Computed values

Formula	Symmetry	System	Method	Result
ordered GaSe0.5S0.5	Pmn21, No. 31	-	LDA	calculated bandgap 1.15 eV
Ir2Rh9Pt	P4/mmm, No. 123	neutral H at an interstitial site, 48-site supercell, all Δμ = 0 relative to the elemental phases	GGA-PBEsol	ΔEf 0.10 eV
Hf2CN4(11-20) surface	P-3m1, No. 164	t_film = 7.0 Å	mTASK	E_vac − E_CBM 1.37 eV
BaAgSi	Immm	-	r²SCAN	N(E) within ~0.4 eV of EF 0.591 states/eV per atom
NaLa2TlSeS3	Pm, No. 6	-	GGA-PBEsol	mean Se–neighbor distance (6 nearest neighbors) 3.057 Å; mean S–neighbor distance (6 nearest neighbors) 3.017 Å
SrAuZn2Sn	I4mm	-	r²SCAN	unit-cell edge length a 4.482 Å; unit-cell parameter c 11.28 Å
La3Y2Bi4Sb	Imm2, No. 44	-	GGA-PBEsol	V/N 32.9 Å³ per atom
CsGaH2	P21/m, No. 11	-	r²SCAN	mass density 3.767 g/cm³